Calculated properties

We ran DFT (r2SCAN) on an AgGe₂P₃(1 1 0) slab [#36] and found that its specific surface energy is 0.54 J m⁻². We ran Boltzmann equation in the hybrid HSE06 on CaRuO₄ [#60] and found that its relative coherence contribution to the lattice thermal conductivity at 300 K (BTE, HSE06) is 17.14 % and its mean relative phonon linewidth at 300 K (HSE06) is 3.6 %.